DFT results

Within r2SCAN, Ga4AuPd3 (#146) is found to have a ΔHf of -0.53 eV atom⁻¹.

Within r2SCAN, the (100) face of Ga4Pt2Na (#62) is found to have a surface energy σ of 0.78 J m-2.

Zn3Cd12SiSe16 (#217) was studied in HSE06, where its theoretical bandgap energy equals 1.00 eV.

Within r2SCAN, the (100) face of La3SiN (#62) is found to have a surface energy σ of 0.71 J m-2.